Computed values

According to r²SCAN, orthorhombic La-In-Sn compound La2In3Sn (Pmm2) has a La 5d electron count per atom (filled states) of 2.1, a La 5d-band center vs. EF (occupied states) of -1.69 eV, a La 4f electron count per atom (filled states) of 0.1, a La 4f-band center vs. EF (occupied states) of -1.41 eV, an In 5s electron count per atom (filled states) of 1.0 and an In 5s-band center vs. EF (occupied states) of -6.34 eV. At the HSE level, tetragonal CsBH4 (P4_2/nmc) shows a calculated Eg^dir of 6.93 eV and a calculated Eg (with SOC) of 6.92 eV. At the r2SCAN+U shifted to the HSE06 gap level, orthorhombic MnCrSb2O8 (Cmmm) shows a n∞ of 2.05, an ε_inf of 4.19, a 589 nm refractive index of 2.10, an optical birefringence (λ → ∞) of 0.197, a birefringence at 589 nm of 0.209 and an Abbe number Vd of 27. According to r²SCAN, hexagonal Sr-Y-Zn compound SrY2Zn6 (P6/mmm) has a CIELAB lightness L* of 81, a redness (a*) of 1, a b* of 23 and a C*ab of 23.